First-principles data

A neutral O vacancy (site 2 of 4) in Ge3PO4F3 (P1) (33-atom cell) was studied in HSE06, where its calculated largest E_g near the Fermi energy equals 4.561 eV and its calculated HOMO-LUMO gap equals 4.561 eV.

Cs₂AuBr₇ (I4/mmm, #139) was studied in PBEsol, where its K_0 equals 14 GPa.

Within PBEsol, VGaO₃ (Cmcm, #63) (remark: not the ground state) is found to have a minimum optical phonon frequency ω_min at the Γ point (imaginary modes negative) of 72.24 1/cm.

Ag7Cu3 (P4/mmm) was studied in PBEsol, where its minimum optical phonon frequency ω_min at the Γ point (imaginary modes negative) equals 40.88 1/cm.

Ag₈P (I4/mmm, #139) was studied in HSE12s, where its calculated VBM–CBM gap equals 0.00 eV.

Within PBEsol, the LiMnF₄ (110) surface (P2₁/c, #14) (8.5 Å thick layer) is found to have a largest local magnetic moment (spin contribution) of 3.351 μB.

Within r²SCAN, a cobalt dopant on a titanium site in L12 TiPd₃ (substitution level 1/8) is found to have an average DOS within approximately ±0.4 eV of the Fermi level of 0.432 states/eV per atom, a spin polarization P close to the Fermi level of -37.48 %, a net spin magnetic moment per cell of 3.029 μB and a largest local magnetic moment (spin contribution) of 2.334 μB.

Within SevenNet-l3i5 (machine-learned potential), the ordered In₀.₈Al₀.₂P₀.₄Sb₀.₆ (010) surface (Cm, #8) (4.4 Å thick layer) is found to have a surface formation energy of 0.36 J/m^2.

Within PET-OMAD-S (machine-learned potential), TiRuRhAl (F4̄3m, #216) (remark: without LO-TO splitting) is found to have a highest-frequency Γ mode without LO–TO splitting of 320 1/cm.

The (11-20) surface of ZrCuAl (P-6m2) (8.4 Å film) was studied in r²SCAN+SOC, where its surface formation energy equals 2.00 J/m^2.

Within r²SCAN+D4, the Li₂ZnSiS₄ (100) surface (I4̄, #82) (13.8 Å thick layer) is found to have an ionization energy of 6.55 eV.

the RbInPo (001) surface (Cmcm, #63) (8.3 Å thick layer) was studied in HSEsol, where its calculated direct band gap equals 1.236 eV.

the La₂GeS₅ (100) surface (Pbam, #55) (3.9 Å thick layer) was studied in SevenNet-l3i5 (machine-learned potential), where its surface formation energy equals 0.54 J/m^2.

Within HSE06, a neutral lithium interstitial defect in Rb₃As₂ (C2/c, #15) (30-atom supercell, As-rich conditions) (remark: doubtful: it includes the strain energy of another functional's geometry) is found to have an energy of formation of -0.38 eV.

A neutral copper-site vacancy in LiSr₂CuO₄ (P4/mmm, #123) (32-site supercell) was studied in HSE06 (remark: doubtful), where its calculated largest E_g near the Fermi energy equals 0.681 eV.

MnNi2Ga3 (P4/mmm) was studied in PET-OMat-S (machine-learned potential), where its K_0 equals 138 GPa.